Computed values

| formula | symmetry | system | functional | remark | result |
|---|---|---|---|---|---|
| intermetallic Fe9CoPtPd | Pm | - | PET-OMat-S (machine-learned potential) | without LO-TO splitting | top optical phonon 277 cm⁻¹ |
| Li8GeO6 | R-3 | (0001) biaxial strain, ε = -0.8% | HSE06 hybrid DFT | - | calculated band gap 6.12 eV |
| SnGeSe2 | - | sheet, +1.6% uniaxial strain in its plane, at right angles to a shortest lattice vector | DFT (PBEsol) | - | transverse strain in the plane -0.795 % |
| intermetallic TaFePt | P-62m | - | DFT (PBE) | - | energy of formation -0.27 eV per atom |
| ordered Ge0.5Si0.5O2 | C2/m | - | r2SCAN meta-GGA | - | volume 9.4 Å³ per atom |
| PbReSe4 (lead rhenium selenide) | P3m1 | at 0.5 gigapascals | DFT-LDA | - | net moment 0.09 μB per atom |
| CuFeP | P-62m | - | DFT (PBEsol) | - | density of states within about 0.2 eV of the Fermi level 0.543 states/eV per atom; spin polarisation near the Fermi level 2.65 %; largest spin moment on one atom 1.925 μB |
| Sr2MgReO6 (strontium magnesium rhenium oxide) | Fm-3m | applied [001]–[110] shear of +4.5% | DFT (PBE) | - | mean distance to the nearest neighbour 2.104 Å; shortest distance from Re to its first shell of neighbours 1.923 Å; longest distance from Re to its first shell of neighbours 1.924 Å |
| B2 ErZn | Pm-3m | +1% uniaxial strain along [110] | r²SCAN+D4 | - | volume 21.8 Å³ per atom |
| CuGaSe2 | P63/mmc | - | DFT (PBEsol) | doubtful | density of states within about 0.2 eV of the Fermi level 0.055 states/eV per atom |
| B3NPAs | P3m1 | - | DFT (PBEsol) | - | calculated band gap 0.00 eV |
| SnSe (tin selenide) | - | two-dimensional structure | r²SCAN+rVV10 | - | ionization potential 4.22 eV |